Within RPA@r2SCAN, tetragonal ordered K₀.₅Rb₀.₅HI₂ (I422) is found to have a mixing energy relative to RbHI₂ and KHI₂ in the I4/mcm structure of 2.688 meV/atom.